Task: estimate the r2SCAN on r2SCAN+rVV10 geometries result for a Cl atom (bonded to Cu of the surface) of reacted SiH2Cl2 (split into ClH2Si (on Cu and O) and Cl (on Cu)) on bare Cu2O (111) substrate (adsorption density 0.81 nm⁻²) (remark: another termination may be more stable; the surface is metastable, as it has a lower form; includes a rearrangement of the slab; other products may be lower).
Answer: Bader charge of Cl (ground state) -0.59 e, Bader charge of Cl (with the core hole, counting its charge) 0.03 e and adsorbate's gain of Bader electrons with the core hole (which overstates the charge transfer) 0.32

Task: estimate the ωB97X-D3(BJ) result for the transition state of the gas-phase protolysis BCl2CH3 + HCl → BCl3 + CH4 (singlet path).
Answer: H-C distance (forming bond) 1.40 Å and H-C Mayer bond order (forming bond) 0.31